DFT results

rev-vdW-DF2+U run on CrSiTe3 [R-3], I substituting for Te, 1 in 18 finished: max. atomic spin moment ms = 3.751 μ_B